Computed values

antiperovskite Sr₃GeO (Pnma); GGA-PBEsol; computed widest gap near the Fermi level: 0.284 eV; computed gap between filled and empty levels: 0.284 eV
BaCaTiSe4 (P21/m); GGA-PBEsol; mean distance from Ca to its 6 nearest neighbours: 3.039 Å
Ti₇VSi₈ (Pmmm), Ta on the Ti site (Ta_{Ti}) (site 5 of 5), site fraction 1/14; GGA-PBEsol; substitution energy: 0.7 eV
PdAu3Cu2In3 (P-62m), neutral Cu interstitial, 27-atom cell; WC; density of states within about 0.4 eV of the Fermi level: 0.320 states/eV per atom
Gd2SiO5 (P21/c), Sm substituting for Gd (9-fold site), 1 in 8; HSE06 hybrid DFT; computed gap between filled and empty levels: 4.130 eV; net spin moment of the cell: 54 μB; largest spin moment on one atom: 6.886 μB
Pd₈In₂Bi (P4/mmm), neutral interstitial In (Inᵢ), 33-atom host supercell, chemical potentials taken from the elemental phases; AM05 (remark: doubtful: it includes the strain energy of another functional's geometry); formation energy: -0.4 eV
Zn2GeO4 (R-3), neutral O vacancy (site 2 of 4), 42-atom cell, from the pure elements; r2SCAN meta-GGA; formation energy: 4.1 eV
Y4N2S2Se (C2/m), neutral N vacancy, 27-atom cell; r2SCAN meta-GGA; mean outward shift of the defect site's first shell of neighbours: 0.169 Å; largest shift of a host atom: 0.271 Å
(0001)-oriented Pt₃Pd surface (P6₃/mmc), 4.6 Å thick film; r2SCAN+SOC; computed band gap: 0.0 eV
Sr₃InO (Pmma), neutral O monovacancy (V_{O}), 30-atom host supercell, chemical potentials taken from the elemental phases; GGA-PBEsol; formation energy: 5.4 eV
(001)-oriented V₂Au surface (C2/m), 5.9 Å thick film; r2SCAN meta-GGA; work function: 4.7 eV
MgRh2PtB (P4/mmm), neutral Rh vacancy, 30-atom cell; optB88-vdW; density of states within about 0.4 eV of the Fermi level: 0.630 states/eV per atom